Simulation summary

| formula | space group | case | functional | remark | isotropic ¹¹⁹Sn hyperfine coupling constant A_iso [MHz] | A_dip(¹¹⁹Sn) (A∥ = A_iso + 2A_dip) [MHz] |
|---|---|---|---|---|---|---|
| rutile SnO2 | P42/mnm | Zn on Sn's site, charge -1, spin 1/2, about Cs symmetry, nucleus: Sn with 6 O at 1.99 to 2.16 Å, 2.16 Å from the atom with the most spin | r2SCAN on HSE06 geometries | the isotropic part lacks core polarization | 129 | 5.79 |